amorphous InGaZnO4 generated with a cooling rate of 270 K/ps, Zn atom (bonded to 4 O; 3.61 Å from the defect) at interstitial H (charge +1; as a hydroxyl; nearest metals Zn at 2.4 Å, Zn at 2.5 Å, Ga at 2.6 Å, In at 2.8 Å and Zn at 2.8 Å) | HSE06 on r2SCAN geometries (remark: such values missed their lab check; a learned potential made the glass; includes a lasting rearrangement of the glass) | quadrupole coupling C_Q of ⁶⁷Zn: 15.6 MHz
the reaction Ru(C2H5)Cl(CO)3* + H* → RuCl(CO)3* + C2H6* on Al-terminated RuAl(100) | r2SCAN+rVV10//rev-vdW-DF2 (remark: the same calculation in rev-vdW-DF2 missed its lab check; a much lower path may exist) | activation barrier from the separately adsorbed reactants: 1.64 eV
Mo (molybdenum), substitutional Ni atom (Ni_Mo) | PBEsol (remark: this method missed its lab check) | isotropic principal value of the elastic dipole (positive if it expands the crystal): -7.1 eV
MoO2Cl2 + SiI3 → MoO2Cl + SiClI3 reaction with all species adsorbed on Si-terminated Mo3Si(110) | RPBE//rev-vdW-DF2 (remark: close to its periodic image, so may depend on the cell's size; further bonds break past the saddle) | activation barrier from the separately adsorbed reactants: 1.26 eV